- Sn4N4At3Br (space group #42): r2SCAN+D3(BJ) mean atomic volume 24.4 A^3/atom
- PoGa2Te4 (space group #87): GGA-PBEsol mean atomic volume 30.8 A^3/atom